Simulation summary

1. Pb$_2$NiN$_2$ (#69): DFT-r2SCAN average volume per atom 17.9 A^3/atom
2. ordered MgSe$_{0.75}$Te$_{0.25}$ (#160): DFT-PBEsol formation energy from the elements -1.10 eV per atom
3. BaPdAgIn (#160): DFT-HSE06 min. optical phonon freq. at Γ (imag. as negative) 53.99 cm⁻¹
4. SrCuAl$_2$Si (#5): PET-OMat-S (machine-learned potential) average volume per atom 19.6 A^3/atom
5. Cs2KInBr2Cl2 (P2/m): DFT-HSE06 computed band gap 4.02 eV
6. Hf$_2$ZrS$_6$ (#8): DFT-PBEsol average volume per atom 21.8 A^3/atom
7. TaAl (P4/nmm): BLYP DOS within ~0.2 eV of E$_F$ 0.595 states/eV per atom, ⟨v$_F$⟩ 4.695 10⁵ m/s
8. In$_2$ScAsS$_3$ (#8): DFT-PBEsol (remark: doubtful) static dielectric constant ε$_0$ 11.4
9. NbHfCN (#119): DFT-PBEsol average volume per atom 11.3 A^3/atom
10. MgHg$_4$SeTe$_4$ (#44): DFT-r2SCAN (remark: without LO-TO splitting) ω$_{max}$(Γ) 265 cm⁻¹
11. Al2GaInSb4 (P-4m2, tetragonal): PET-MAD-S 1.6 (machine-learned potential) formation energy from the elements -0.24 eV per atom
12. RbYIn$_2$I$_6$ (#146): DFT-r2SCAN elastic Debye temperature θ$_D$ 62.28 K